Computed values

Calculations on rhombohedral Lu6MoO12 (R-3, #148) with r²SCAN yield an E_form of -3.54 eV/atom. With LDA (VWN), we obtain for δ-molybdenum mononitride (P6_3mc, #186) a calculated electronic band gap of 0.00 eV. Experiment gives it a band gap of 0 eV (hexagonal, ordered, a metal, no gap). Calculations on keatite (SiO2) (P43212) with r²SCAN (remark: doubtful) yield a hole effective mass (harmonic mean over directions) of 3.158 m0. With HSE06+D3, we obtain for Pt4S3Se7Sn (P3m1, #156) (-0.75% biaxial strain in the (0001) plane) a calculated electronic band gap of 0.75 eV.